| crystal | space group | method | result |
|---|---|---|---|
| Os3Ge4As3 | I4mm | r²SCAN | total magnetic moment per atom 0.00 Bohr magnetons per atom |
| cubic BPSe₃ | No. 198 | r²SCAN | total magnetic moment per atom 0.00 Bohr magnetons per atom |
| rhombohedral magnesium orthotellurate (Mg₃TeO₆) | No. 146 | PBE | ΔEf -2.08 eV per atom |
| cubic Ra₂PbTiO₆ | No. 225 | r2SCANh | calculated Eg^dir 2.58 eV; ρ 9.21 g cm⁻³; decomposition energy (negative if stable) 0 meV/atom |